- InGaAlN₃ (space group P2₁), (100)-oriented surface, 9.8 Å thick layer: PBEsol E_vac − E_CBM 4.11 eV
- AuGaSTe (space group R3m), (112̄0)-oriented surface, 8.5 Å thick layer: WC (remark: doubtful: it includes the strain energy of another functional's geometry) surface energy per unit area 0.17 J/m^2
- YNi₂B₂C (space group I4/mmm), (100)-oriented surface, 7.1 Å thick layer: PBE nearest-neighbor distance averaged over all atoms 1.834 Å, height difference between the highest and lowest nuclei in the film 5.512 Å, minimum distance between any two atoms 1.456 Å
- In₄GaAlP₆ (space group P1), Pb replacing In (site 1 of 4), 1-in-16 replacement: vdW-DF2 (remark: doubtful: it includes the strain energy of another functional's geometry) substitutional energy 1.31 eV